First-principles data

| Compound | System | Method | Remark | Result |
|---|---|---|---|---|
| α-cristobalite SiO<sub>2</sub>(101), θ(F) = 4.9 nm⁻² | ligand transfer F* + CCl4 → Cl* + CFCl3, which hands Cl to a top Si atom (originally bonded to 3 O and 1 F), 1.63 nm² surface cell | r2SCAN+rVV10 | - | length of the new Cl-Si bond in the product 2.01 Å |
| TiN(100) clean surface | reaction H2O → OH* + H* (dissociative adsorption), 1.16 nm² surface cell | r2SCAN+rVV10 | its electronic state is in doubt | Bader charge of the reacting Ti atom at the transition state 1.94 e; Bader charge of the reacting N atom at the transition state -1.79 e; Bader charge of the reacting O atom at the transition state -1.22 e; Bader charge of the reacting H atom at the transition state 0.53 e |
| decomposition of surface-bound H<sub>2</sub>O to surface-bound OH and H on Mo(110) with 6.2 coadsorbed I atoms per nm² | surface cell area 1.12 nm² | r2SCAN+rVV10//rev-vdW-DF2 | not checked against measurements | reaction energy (each species adsorbed separately) -1.24 eV |
| gallium mononitride | gallium-site manganese next to gallium-site aluminum, charge -1, spin 5/2, about C1 symmetry, nucleus: Ga with 4 N at 1.91 to 1.96 Å, 3.19 Å from the atom with the most spin | r2SCAN on HSE06 geometries | - | quadrupole coupling eQVzz/h of ⁶⁹Ga -9.79 MHz; net spin on the atom (in its Voronoi cell) 0.008 electrons |